[r2SCAN+rVV10] Mg8Cd16Zn7MoSe32 in C2: density = 5.00 g/cm³, energy above competing phases = 56 meV/atom, cohesive energy = 3.06 eV/atom
[DFT (r2SCAN)] Al7O48RuY24 in P1: density = 5.05 g/cm³, cohesive energy = 6.98 eV/atom
[DFT (r2SCAN)] InAsO3 in R3m: density = 5.07 g/cm³, energy above competing phases = 39 meV/atom, cohesive energy = 4.28 eV/atom
[r2SCAN+rVV10] HgGa4Sb4Te in R3m: density = 6.15 g/cm³, energy above competing phases = 15 meV/atom, cohesive energy = 2.85 eV/atom
[DFT (r2SCAN)] Hf3O12Sc4 in P-1: density = 6.83 g/cm³, energy above competing phases = 15 meV/atom, cohesive energy = 7.46 eV/atom
[r2SCAN+U] B8BiFe6O24Y in P2: density = 4.55 g/cm³, energy above competing phases = 15 meV/atom
[DFT (r2SCAN)] Er4P3Te in P6_3/mmc: density = 7.88 g/cm³, energy above competing phases = -11 meV/atom, states at Fermi level = 0.17 per eV per atom
[DFT (r2SCAN)] C32Si31V64Zn in P-6m2: density = 5.31 g/cm³, energy above competing phases = 41 meV/atom, cohesive energy = 5.97 eV/atom, states at Fermi level = 0.49 per eV per atom
[DFT-PBEsol] Nb2AlC MAX phase in P63/mmc: density = 6.51 g/cm³, energy above competing phases = -22 meV/atom, states at Fermi level = 0.42 per eV per atom [observed: density 6.44 g/cm³ (ceramic)]
[r2SCAN+rVV10] CaCuPd in Pnma: density = 6.21 g/cm³, cohesive energy = 3.99 eV/atom, states at Fermi level = 0.331 per eV per atom
[DFT (r2SCAN)] Sc3PtGe3 in C2/m: density = 7.04 g/cm³, energy above competing phases = 20 meV/atom, cohesive energy = 5.18 eV/atom, states at Fermi level = 0.42 per eV per atom
[DFT (r2SCAN)] HfNZr4 in P6_3/mmc: density = 7.81 g/cm³, energy above competing phases = 62 meV/atom, cohesive energy = 6.30 eV/atom, states at Fermi level = 0.84 per eV per atom
[DFT (r2SCAN)] Co24Pt5 in I-43m: density = 11.76 g/cm³, energy above competing phases = 43 meV/atom, cohesive energy = 4.93 eV/atom, states at Fermi level = 0.87 per eV per atom
[DFT (r2SCAN)] Ni3RhGe2 in Pmc21: density = 9.51 g/cm³, energy above competing phases = 4 meV/atom, cohesive energy = 4.87 eV/atom, states at Fermi level = 0.31 per eV per atom
[DFT (r2SCAN)] Al6CoGa2 in P-62m: density = 4.27 g/cm³, energy above competing phases = 55 meV/atom, cohesive energy = 3.67 eV/atom, states at Fermi level = 0.26 per eV per atom
[r2SCAN+rVV10] ScAgPo2 in P-3m1: density = 8.40 g/cm³, energy above competing phases = 34 meV/atom, cohesive energy = 3.72 eV/atom
[r2SCAN+rVV10] Cs3In2I7 in C2/m: density = 4.16 g/cm³, energy above competing phases = 69 meV/atom, cohesive energy = 2.61 eV/atom
[DFT (r2SCAN)] L12 Mn3Sb: density = 7.31 g/cm³, energy above competing phases = 57 meV/atom, cohesive energy = 3.13 eV/atom, states at Fermi level = 0.75 per eV per atom
[DFT (r2SCAN)] Ca2Ge3O8 in C2/m: density = 4.67 g/cm³, energy above competing phases = 15 meV/atom, cohesive energy = 5.30 eV/atom
[DFT (r2SCAN)] MnSi2Zr in Immm: density = 5.67 g/cm³, energy above competing phases = 8 meV/atom, cohesive energy = 5.21 eV/atom, states at Fermi level = 0.36 per eV per atom
[DFT (r2SCAN)] K2MnO3 in Cmcm: density = 3.32 g/cm³, energy above competing phases = 29 meV/atom, cohesive energy = 4.15 eV/atom [observed: K2MnO3 (phase not stated): density 3.071 g/cm³ (298 K)]
[DFT (r2SCAN)] Al5Co2Ti in I4/mmm: density = 4.62 g/cm³, energy above competing phases = 19 meV/atom, cohesive energy = 4.48 eV/atom, states at Fermi level = 0.47 per eV per atom
[DFT (r2SCAN)] Co7Mn in Fm-3m: density = 8.70 g/cm³, cohesive energy = 4.51 eV/atom, states at Fermi level = 0.69 per eV per atom
[DFT (r2SCAN)] ZnBeGe2N4 in Pc: density = 5.56 g/cm³, energy above competing phases = 22 meV/atom, cohesive energy = 4.53 eV/atom
[DFT (r2SCAN)] As3Be2PSi2 in C2: density = 3.73 g/cm³, energy above competing phases = 4 meV/atom, cohesive energy = 3.94 eV/atom
[DFT (r2SCAN)] BGa8Mg4O16 in P1, NM calculation: density = 4.99 g/cm³, cohesive energy = 4.94 eV/atom, states at Fermi level = 0.055 per eV per atom
[DFT (r2SCAN)] FeV in Fd-3m: density = 7.23 g/cm³, energy above competing phases = 36 meV/atom, cohesive energy = 4.74 eV/atom, states at Fermi level = 0.32 per eV per atom
[r2SCANh] BaCd7Cu16S32Sn8 in I-42m: density = 4.72 g/cm³, energy above competing phases = 22 meV/atom
[r2SCAN+D4] BiSeTe in C2/m: density = 6.92 g/cm³, energy above competing phases = 48 meV/atom
[DFT (r2SCAN)] Br2ClSi in C2/m: density = 2.66 g/cm³, energy above competing phases = 9 meV/atom, cohesive energy = 3.16 eV/atom
[DFT (r2SCAN)] MoW6 in R-3: density = 17.95 g/cm³, energy above competing phases = 4 meV/atom, cohesive energy = 7.65 eV/atom, states at Fermi level = 0.40 per eV per atom
[DFT (r2SCAN)] O18Ra2Ta4Ti3 in P2_1/c: density = 7.62 g/cm³, energy above competing phases = -10 meV/atom, cohesive energy = 6.98 eV/atom